First-principles data

We ran WC on ordered AlP₀.₈As₀.₂ [No. 44] and found that its calculated smallest direct gap is 1.298 eV.

When ordered Hf₀.₅Zr₀.₅Ge₀.₅Sn₀.₅O₄ [No. 82] is calculated with SevenNet-0+D3(BJ) (machine-learned potential), the formation energy per atom is -2.64 eV per atom.